Task: estimate the r²SCAN ΔSCF on r²SCAN+rVV10 geometries result for a surface O atom (bonded to H and Al, and to Hf of the adsorbate; donating an H bond to O; level with the adsorbate-free surface's top heavy atom) beside the adsorbed product of the step O-H* + Hf(NMe2)4 → O-Hf(NMe2)3* + HNMe2 on AlN(10-10) with one OH on each surface Al atom and one H on each surface N atom (adsorbed at an areal density of 1.08/nm²) (remark: its lab check passed, but had no case like this; the surface is metastable, as it has a lower form; the product may have lower forms).
Answer: BE(O 1s) relative to E_vac of the surface prior to adsorption (single-line experimental calibration) 536.64 eV

Q: What does HSE06 ΔSCF on r²SCAN+rVV10 geometries give for a surface O atom (bonded to Si, and to Y of the adsorbate; level with the adsorbate-free surface's top heavy atom; one of 2 alike) beside the adsorbed product of the step Y-O-H* + HfCl4 → Y-O-HfCl3* + HCl (earlier: YCp3 binds at O-H and loses Cp as CpH, then H2O replaces the grafted group's Cp with OH, releasing CpH (twice)) on α-cristobalite SiO2 (101) with silanol number αOH = 4.9 nm⁻² (single silanols) (adsorbed at an areal density of 0.61/nm²) (remark: its lab check passed, but had no case like this; one OH had gained or lost an atom beforehand, which the equation doesn't show; the product may have lower forms)?
A: The BE(O 1s) relative to E_vac of the surface prior to adsorption (single-line experimental calibration) is 536.07 eV and the O 1s binding energy shift relative to the substrate peak is -1.88 eV.

Task: estimate the r²SCAN ΔSCF on r²SCAN+rVV10 geometries result for an O atom (bonded to C, and to Hf of the surface) of intact adsorbed hexafluoroacetylacetone (enol) on bare monoclinic HfO2(-111) (coverage 0.76 per nm²) (remark: its lab check passed, but had no case like this; at best metastable, as a reacted form is lower).
Answer: BE(O 1s) relative to E_vac of the surface prior to adsorption (single-line experimental calibration) 536.86 eV, O 1s binding energy shift relative to the substrate peak 1.37 eV, initial-state component of the O 1s binding energy shift with respect to the substrate line 0.50 eV and final-state term of ΔEB(O 1s) relative to the substrate peak 0.87 eV

Task: estimate the r²SCAN ΔSCF result for an O atom (bonded to 1 Ti at 1.70 Å and 1 Al at 1.84 Å with an angle of 172°; 1.9 Å into the amorphous Al2O3 from the electrode's outer plane) in a stack of metal-insulator-metal stack (amorphous Al2O3, TiN(001) electrodes, O excess of 5.2 atoms/nm²) (remark: atoms' shifts narrowly missed their lab check; one small model of the interface; the stack has a lower, rebuilt form; the oxide's binding energies are probably too high).
Answer: BE(O 1s) from the Fermi level after calibration against a single measured line 529.34 eV

Task: estimate the PBEsol ΔSCF on r²SCAN+rVV10 geometries result for a surface O atom (bonded to 3 Al; 3.7 Å below the adsorbate-free surface's top heavy atom) beside intact adsorbed AlMe3 on amorphous Al2O3 with 7.2 F per nm² (coverage 0.90 per nm²) (remark: its lab check passed, but had no case like this; one small patch, and a learned potential made the glass; the surface is metastable, as it has a lower form; partly dissociated, with a bond stretched by over 18%; at best metastable, as a reacted form is lower; a bond of the surface opens).
Answer: BE(O 1s) relative to E_vac of the surface prior to adsorption (single-line experimental calibration) 537.50 eV and O 1s binding energy shift relative to the substrate peak -0.24 eV

Task: estimate the r²SCAN ΔSCF on r²SCAN+rVV10 geometries result for an O atom (in CHO2; bonded to H and C) of reacted HCOOH (split into CHO2 (on Rh) and H (on Rh)) on clean Rh(111) (adsorbed at an areal density of 1.01/nm²) (remark: other products may be lower).
Answer: O 1s core-electron binding energy (CEBE) from EF on a scale anchored to one measured line 532.84 eV

Task: estimate the r²SCAN ΔSCF on r²SCAN+rVV10 geometries result for a surface O atom (bonded to Ru, and to 2 Si of the adsorbate; 1.0 Å above the adsorbate-free surface's top heavy atom) beside reacted trisilylamine (split into H4NSi3 (on O and Ru) and 5 × H (on Ru)) on Ru(0001), with a quarter layer of O in hcp hollows (2×2) (coverage 0.99 per nm²) (remark: its lab check passed, but had no case like this; other products may be lower).
Answer: O 1s core-electron binding energy (CEBE) from EF on a scale anchored to one measured line 531.21 eV

Task: estimate the PBEsol ΔSCF on r²SCAN+rVV10 geometries result for an O atom (in C9H21O3Ti; bonded to C and Ti; accepting an H bond from O; one of 3 alike) of the adsorbed product of the step O-H* + Ti(OiPr)4 → O-Ti(OiPr)3* + iPrOH on hydroxylated anatase TiO2(001) surface (4.7 terminal OH/nm²) (adsorbed at an areal density of 0.78/nm²) (remark: its lab check passed, but had no case like this; the real surface's full reconstruction is left out; the product may have lower forms).
Answer: BE(O 1s) relative to E_vac of the surface prior to adsorption (single-line experimental calibration) 536.33 eV and O 1s binding energy shift relative to the substrate peak 0.64 eV

Task: estimate the r²SCAN ΔSCF on r²SCAN+rVV10 geometries result for an O atom (in CO; bonded to C, and to Zn of the surface) of reacted CO (turned into CHO2 (with OH from the slab, on In and Zn)) on amorphous InGaZnO4 surface with OH at an areal density of 6.9 nm⁻² (adsorbed at an areal density of 0.86/nm²) (remark: its lab check passed, but had no case like this; one small patch, and a learned potential made the glass; the surface is metastable, as it has a lower form; other products may be lower).
Answer: BE(O 1s) relative to E_vac of the surface prior to adsorption (single-line experimental calibration) 537.20 eV, O 1s binding energy shift relative to the substrate peak 2.65 eV, initial-state component of the O 1s binding energy shift with respect to the substrate line 1.43 eV and final-state term of ΔEB(O 1s) relative to the substrate peak 1.22 eV

Q: What does HSE06 ΔSCF on r²SCAN+rVV10 geometries give for an O atom (bonded to C and Si; one of 3 alike) of gaseous trimethoxy(methyl)silane (SiMe(OMe)3) (isolated molecule)?
A: The oxygen 1s ionisation energy referred to the vacuum level and calibrated against one measured line is 537.82 eV and the ΔBE(O 1s) vs. gas-phase H2O (reference O bonded to 2 H) is -2.08 eV.

Task: estimate the HSE06 ΔSCF on r²SCAN+rVV10 geometries result for an O atom (in C2HF3O2; bonded to H and C) of reacted CF3COOH (inserted into a surface Si-Si bond) on Si(100)-(2×1):H,OH with one of each on every dimer and all OH along the same edge of the row (adsorbed at an areal density of 0.85/nm²) (remark: other products may be lower).
Answer: BE(O 1s) relative to E_vac of the surface prior to adsorption (single-line experimental calibration) 537.74 eV

Q: What does PBEsol ΔSCF on r²SCAN geometries give for an O atom (bonded to 4 Hf at 2.09 to 2.58 Å; 2.4 Å from the defect's centre; 4.0 Å into the amorphous HfO2 from the electrode's outer plane) at an O vacancy (4.5 Å into the amorphous HfO2 from the electrode's outer plane) in a stack of amorphous HfO2 and amorphous SiO2 between TiN(001) electrodes with 1.7 more O per nm² (remark: atoms' shifts narrowly missed their lab check; one small model of the interface; a lower structure may be missing; the oxide's binding energies are probably too high)?
A: The BE(O 1s) from the Fermi level after calibration against a single measured line is 531.30 eV.

Q: What does r²SCAN ΔSCF on r²SCAN+rVV10 geometries give for an O atom (in CO; bonded to C) of reacted W(CO)6 (split into C5O5W (on Cu) and CO (on Cu)) on bare Cu(111) (coverage 1.14 per nm²) (remark: its lab check passed, but had no case like this; other products may be lower)?
A: The O 1s core-electron binding energy (CEBE) from EF on a scale anchored to one measured line is 531.36 eV.

Q: What does r²SCAN ΔSCF give for an O atom (bonded to 2 Hf at 2.00 to 2.06 Å and 1 Pt at 2.07 Å; 2.0 Å into the monoclinic HfO2(010) from the electrode's outer plane) in a stack of monoclinic HfO2(010) between Pt(111) electrodes (remark: atoms' shifts narrowly missed their lab check; one small model of the interface; the oxide's binding energies are probably too high)?
A: The BE(O 1s) from the Fermi level after calibration against a single measured line is 529.81 eV.

Q: What does RPBE ΔSCF on r²SCAN+rVV10 geometries give for an O atom (bonded to H and C, and to Al of the surface) of intact adsorbed EtOH on pristine NiAl (110) facet (adsorbed at an areal density of 1.08/nm²) (remark: its lab check passed, but had no case like this)?
A: The O 1s core-electron binding energy (CEBE) from EF on a scale anchored to one measured line is 533.84 eV.

Task: estimate the r²SCAN ΔSCF on r²SCAN+rVV10 geometries result for a surface O atom (bonded to 3 Mo, and to Si of the adsorbate; 0.3 Å above the adsorbate-free surface's top heavy atom) beside reacted SiH3(NMe2) (split into C2H8NSi (on Mo and O) and H (on Mo)) on p(2×1)-O/Mo(110) (0.5 ML, threefold hollow) (adsorbed at an areal density of 0.89/nm²) (remark: its lab check passed, but had no case like this; other products may be lower).
Answer: O 1s core-electron binding energy (CEBE) from EF on a scale anchored to one measured line 531.76 eV

Q: What does RPBE ΔSCF on r²SCAN+rVV10 geometries give for an O atom (bonded to H and C, and to Ti of the surface) of intact adsorbed CF3COOH on clean C54-TiSi2(001) (adsorbed at an areal density of 0.64/nm²) (remark: its lab check passed, but had no case like this; the thin slab distorts; the surface is metastable, as it has a lower form)?
A: The O 1s core-electron binding energy (CEBE) from EF on a scale anchored to one measured line is 534.10 eV.

Q: What does r²SCAN ΔSCF on r²SCAN+rVV10 geometries give for a surface O atom (bonded to H and 3 Ti; donating an H bond to N; level with the adsorbate-free surface's top heavy atom) beside reacted N2O (split into N2 (with no bond to the surface) and O (on Ti)) on (111)-oriented TiN with O on every N site of the next growth layer and H attached to one of every three such O atoms (adsorbed at an areal density of 1.08/nm²) (remark: its lab check passed, but had no case like this; an idealized termination; other products may be lower)?
A: The O 1s core-electron binding energy (CEBE) from EF on a scale anchored to one measured line is 532.49 eV.

Task: estimate the r²SCAN ΔSCF on r²SCAN+rVV10 geometries result for an O atom (in C5H3F6O2; bonded to C, and to Si of the surface; accepting an H bond from O) of reacted hexafluoroacetylacetone (enol) (turned into C5H3F6O2 (with H from the slab, on Si)) on Si0.5Ge0.5(100)-(2×1):H with one H per dimer atom (adsorbed at an areal density of 0.82/nm²) (remark: its lab check passed, but had no case like this; one random arrangement of the alloy; other products may be lower).
Answer: BE(O 1s) relative to E_vac of the surface prior to adsorption (single-line experimental calibration) 537.02 eV

Q: What does r²SCAN ΔSCF on r²SCAN+rVV10 geometries give for an O atom (bonded to H and C, and to Ga of the surface; donating an H bond to N) of intact adsorbed EtOH on pristine GaN (10-10) facet (adsorbed at an areal density of 1.01/nm²) (remark: its lab check passed, but had no case like this; at best metastable, as a reacted form is lower)?
A: The BE(O 1s) relative to E_vac of the surface prior to adsorption (single-line experimental calibration) is 537.36 eV.

Task: estimate the PBEsol ΔSCF on r²SCAN geometries result for an O atom (bonded to 4 Hf at 2.05 to 2.69 Å; 2.1 Å from the defect's centre; 3.4 Å into the amorphous HfO2 from the electrode's outer plane) at an O vacancy (2.2 Å into the amorphous HfO2 from the electrode's outer plane) in a stack of amorphous HfO2 between Ru(0001) electrodes (remark: atoms' shifts narrowly missed their lab check; one small model of the interface; the stack has a lower, rebuilt form; includes a wider rearrangement of the stack; the oxide's binding energies are probably too high).
Answer: BE(O 1s) from the Fermi level after calibration against a single measured line 530.44 eV

Q: What does PBEsol ΔSCF on r²SCAN+rVV10 geometries give for an O atom (bonded to 2 Ge of the surface) of reacted N2O (split into N2 (with no bond to the surface) and O (on Ge)) on Ge(100)-p(2×2) (clean, buckled dimers) (adsorbed at an areal density of 0.78/nm²) (remark: other products may be lower)?
A: The BE(O 1s) relative to E_vac of the surface prior to adsorption (single-line experimental calibration) is 534.87 eV.

Q: What does HSE06 ΔSCF on r²SCAN+rVV10 geometries give for an O atom (bonded to Mo, and to Zn of the surface) of intact adsorbed MoO2Cl2 on hydroxylated (0001) slab of wurtzite ZnO (bridging OH: 5.6 nm⁻²) (adsorbed at an areal density of 0.92/nm²) (remark: its lab check passed, but had no case like this; the slab has an unscreened polarization field; partly dissociated, with a bond stretched by over 18%; the slab's own field lowers the top's lines by roughly 0.2 eV against the substrate's; a bond of the surface opens)?
A: The BE(O 1s) relative to E_vac of the surface prior to adsorption (single-line experimental calibration) is 533.88 eV and the O 1s binding energy shift relative to the substrate peak is 0.77 eV.

Task: estimate the HSE06 ΔSCF on r²SCAN+rVV10 geometries result for a surface O atom (bonded to H and 3 Y; 0.1 Å below the surface's top heavy atom; one of 3 alike) of hydroxylated bixbyite Y2O3(111) surface with 3.1 bridging OH groups per nm² (remark: its lab check passed, but had no case like this).
Answer: oxygen 1s ionisation energy referred to the vacuum level and calibrated against one measured line 535.93 eV and O 1s binding energy shift relative to the substrate peak 3.12 eV